First-principles data

According to r²SCAN+rVV10, a vacuum-separated ZrO2 (111) slab containing 5 cation planes and constructed from the non-centrosymmetric orthorhombic structure (space group Pca2_1) (polar axis along c, 2 O replaced by NH on each surface per 46 Å² cell) (remark: not checked against measurements; sensitive to the arrangement of H) has a vacuum-level shift on going from the negatively to the positively polarised face of -1.41 eV and a change in ionization potential relative to the bare film (from the bulk VBM, averaged over both surfaces) of -1.26 eV. According to r²SCAN+rVV10, a vacuum-separated Hf0.5Zr0.5O2 (001) slab containing 4 cation planes and constructed from the non-centrosymmetric orthorhombic structure (space group Pca2_1) (c as the polar axis, Hf layers alternating with Zr layers, 26 Å² surface cell with 1 H⁺ bound to the negative side and 1 OH⁻ to the positive side) (remark: not checked against measurements; sensitive to the arrangement of H) has a vacuum-level shift on going from the negatively to the positively polarised face of 0.05 eV. According to PBEsol on r²SCAN+rVV10 geometries, a vacuum-separated HfO2 (011) slab containing 8 cation planes and constructed from the non-centrosymmetric orthorhombic structure (space group Pca2_1) (polar axis [001], (1×2) surface cell of 74 Å² with 1 × (OH⁻ adsorbed on the P+ surface, H⁺ on the P− surface)) (remark: not checked against measurements; sensitive to the arrangement of H) has a vacuum-level shift on going from the negatively to the positively polarised face of -0.48 eV.